CaF2 (space group Pnma), neutral Ca vacancy, 24-atom cell, F-rich by DFT-r2SCAN (remark: doubtful: it includes the strain energy of another functional's geometry) => energy of formation 1.70 eV